Calculated properties

Q: What does PBEsol give for trigonal ReMoS3Se (space group P3m1)?
A: The DOS near EF (about ±0.2 eV) is 0.601 states/eV per atom and the largest local magnetic moment (spin contribution) is 0.000 Bohr magnetons.

Task: estimate the mBJ result for monoclinic Al4SiO8 (space group C2/m) (under 1.5 GPa).
Answer: electron band mass 0.46 m₀